DD-RSH-CAM predicts that Ca2Ta2O7 (Fd-3m) has a calculated band gap of 4.46 eV.
MVS predicts that chromium mononitride (I4/mmm) (-2% (110) biaxial strain) has a calculated band gap of 0.00 eV.
vdW-DF-cx gives manganese trifluoride (Pm-3m) (alternating spin-up and spin-down (111) planes) a calculated band gap of 0.00 eV.
r2SCAN0+SOC gives NaAu3ZrSe2S2 (Cmm2) (on the lattice of NaAg3ZrSe2S2) a calculated band gap of 1.60 eV.
HSE06 hybrid DFT gives Ti₂CoRuGe₂ (Pmc2₁) a calculated band gap of 0.00 eV.
r2SCAN meta-GGA gives Nb₂Si₃C₅ (I-4m2) a calculated band gap of 0.00 eV.
HSE06+D3(BJ) gives C6H6O7 (P212121) (at 2 GPa) a calculated band gap of 6.18 eV.
vdW-DF2 gives Zr₄Ni₅Pt₃Sn₄ (P-43m) a calculated band gap of 0.00 eV.
HSE06 hybrid DFT predicts that HgGeBi₂ (I-42d) has a calculated band gap of 0.00 eV.
WC gives Lu₂ScAuO₆ (P-1) a calculated band gap of 1.81 eV.
DD-RSH-CAM predicts that InAlSe₃ (Cmc2₁) (+3% (010) biaxial strain) has a calculated band gap of 1.99 eV.
PBEsol+U predicts that Cs3VO2S2 (Imm2) has a calculated band gap of 2.43 eV.